Calculated properties

Formula; System; Theory; Shortest bond distance d(Pt–Cl) [Å]; Length of the longest platinum–chlorine bond [Å]; Platinum–hydroxide bond length [Å]
PtCl3(OH)²⁻ (aq); sq. planar, 2S + 1 = 1; B3LYP-D4/C-PCM with no outer waters; 2.356; 2.373; 2.036